Crystal	System	Functional	Remark	Thermodynamic threshold energy at 0 K [eV]
dipolar dissociation (DD) channel e⁻ + CHF3 → F⁻ + [CHF2]⁺ + e⁻ (gas phase)	-	ωB97M-V//ωB97X-D3(BJ)	not checked against measurements	10.70
gas-phase dissociative ionization e⁻ + Cu(nacnac)(CO) → Cu(CO)⁺ + nacnac + 2 e⁻	nacnac: N,N'-dimethyl-2,4-pentanediiminato	ωB97M-V//ωB97X-D3(BJ)	not checked against measurements	10.83
gas-phase dissociative electron attachment e⁻ + AlH2(NEt2) → AlH(NEt2) + H⁻	-	CCSD(T)//ωB97X-D3(BJ)	not checked against measurements	2.94
reaction MoClBr4(g) + e⁻ → MoBr4⁻(g) + Cl(g)	-	r2SCAN-D4//ωB97X-D3(BJ)	not checked against measurements	-0.62
the gas-phase dissociative electron attachment e⁻ + RhCp2 → RhCp⁻ + Cp	-	B2GP-PLYP-D3(BJ)//ωB97X-D3(BJ)	not checked against measurements	3.51
the gas-phase dissociative ionization e⁻ + Ir(hfac)(C2H4)2 → Ir(C2H4)2⁺ + hfac + 2 e⁻	hfac: hexafluoroacetylacetonato	r2SCAN-D4//ωB97X-D3(BJ)	not checked against measurements; a ground state's spin is unsure	11.60
gas-phase DEA reaction TaFCl2 + e⁻ → TaCl2 + F⁻	-	PBE0-D3(BJ)//ωB97X-D3(BJ)	not checked against measurements; a ground state's spin is unsure	3.02
gas-phase dissociative electron attachment e⁻ + i-C3F7OCH3 → CH3OCFCF3⁻ + CF3	parent molecule: heptafluoroisopropyl methyl ether	r2SCAN-D4//ωB97X-D3(BJ)	not checked against measurements	2.16
the gas-phase dissociative ionization e⁻ + SnF4(OMe2) → SnF3(OMe2)⁺ + F + 2 e⁻	-	ωB97M-V//ωB97X-D3(BJ)	not checked against measurements	12.46
gas-phase dissociative ionization e⁻ + Ta(NtBu)(NH2)2 → Ta(NH2)2⁺ + NtBu + 2 e⁻	-	ωB97M-V//ωB97X-D3(BJ)	not checked against measurements; a ground state's spin is unsure	12.37
the gas-phase dissociative ionization e⁻ + HfF(NMe2) → Hf(NMe2) + F⁺ + 2 e⁻	-	r2SCAN-D4//ωB97X-D3(BJ)	not checked against measurements	24.26
gas-phase dissociative electron attachment e⁻ + BBr3(OMe2) → BBr2(OMe2)⁻ (as loosely held pieces) + Br	-	B2GP-PLYP-D3(BJ)//ωB97X-D3(BJ)	not checked against measurements	3.04
reaction CF2BrI(g) + e⁻ → CF2I⁻(g) + Br(g)	-	CCSD(T)//ωB97X-D3(BJ)	not checked against measurements	0.17
dissociative ionization of gaseous HfH2Cl2 into HfH2Cl + Cl⁺ + 2 e⁻ by electron impact	-	r2SCAN-D4//ωB97X-D3(BJ)	not checked against measurements	18.57
gas-phase dissociative ionization e⁻ + SiMe3(NEtMe) → SiMe3 + NEtMe⁺ (rearranged) + 2 e⁻	-	r2SCAN-D4//ωB97X-D3(BJ)	not checked against measurements	9.03
gas-phase dissociative electron attachment e⁻ + Ru(allyl)I(CO)2 → Ru(allyl)I(CO)⁻ + CO	-	PBE0-D3(BJ)//ωB97X-D3(BJ)	not checked against measurements	-0.48
gas-phase DEA reaction GeCl3(NiPr2) + e⁻ → GeCl2(NiPr2) + Cl⁻	-	r2SCAN-D4//ωB97X-D3(BJ)	not checked against measurements	0.06
gas-phase dissociative ionization e⁻ + GeMe3F → GeMe3⁺ + F + 2 e⁻	-	r2SCAN-D4//ωB97X-D3(BJ)	not checked against measurements	12.06
gas-phase ion-pair formation e⁻ + ZrCl3(SMe) → ZrCl3⁺ + SMe⁻ + e⁻	-	PBE0-D3(BJ)//ωB97X-D3(BJ)	not checked against measurements	9.65
gas-phase dissociative ionization e⁻ + GaMe(NHMe) → GaMe⁺ + NHMe + 2 e⁻	-	PBE0-D3(BJ)//ωB97X-D3(BJ)	not checked against measurements	9.52
gas-phase dissociative ionization e⁻ + BMe2(CH2tBu) → BMe(CH2tBu)⁺ + CH3 + 2 e⁻	-	PBE0-D3(BJ)//ωB97X-D3(BJ)	not checked against measurements	9.96
electron-impact cracking of ScH2 gas to ScH⁺ + H + 2e⁻	-	r2SCAN-D4//ωB97X-D3(BJ)	not checked against measurements	9.12
the gas-phase dissociative electron attachment e⁻ + Sn(CF3) → Sn + CF3⁻	-	PBE0-D3(BJ)//ωB97X-D3(BJ)	not checked against measurements; an atom's spin-orbit lowering may be too small	0.69
gas-phase ion-pair formation e⁻ + AsH(NMe2) → As(NMe2)⁺ + H⁻ + e⁻	-	ωB97M-V//ωB97X-D3(BJ)	not checked against measurements	8.98
reaction CrO2Cl(g) + e⁻ → CrO2⁻(g) + Cl(g)	-	PBE0-D3(BJ)//ωB97X-D3(BJ)	not checked against measurements; the double hybrid and the other functionals disagree	1.02
gas-phase ion-pair formation e⁻ + Sn(NHMe)4 → Sn(NHMe)3⁻ + NHMe⁺ (rearranged) + e⁻	-	PBE0-D3(BJ)//ωB97X-D3(BJ)	not checked against measurements	6.75
gas-phase dissociative electron attachment e⁻ + Sb(vinyl) → Sb⁻ + C2H3	-	CCSD(T)//ωB97X-D3(BJ)	not checked against measurements	1.39
gas-phase dissociative electron attachment e⁻ + TMDSO → (CH3)2SiHOSi(CH3)2⁻ + H	parent molecule: 1,1,3,3-tetramethyldisiloxane	PBE0-D3(BJ)//ωB97X-D3(BJ)	not checked against measurements	2.86
the gas-phase dissociative ionization e⁻ + SnH2(NH2)2 → SnH(NH2)2 + H⁺ + 2 e⁻	-	CCSD(T)//ωB97X-D3(BJ)	not checked against measurements	16.69
dipolar dissociation (DD) channel e⁻ + RuH2(CO) → H⁻ + [RuH(CO)]⁺ + e⁻ (gas phase)	-	CCSD(T)//ωB97X-D3(BJ)	not checked against measurements	10.30
gas-phase ion-pair formation e⁻ + C6F14 → n-C3F7⁺ + n-C3F7⁻ + e⁻	parent molecule: perfluorohexane	PBE0-D3(BJ)//ωB97X-D3(BJ)	not checked against measurements	10.73
the gas-phase dissociative ionization e⁻ + InFI2 → InFI + I⁺ + 2 e⁻	-	ωB97M-V//ωB97X-D3(BJ)	not checked against measurements	12.82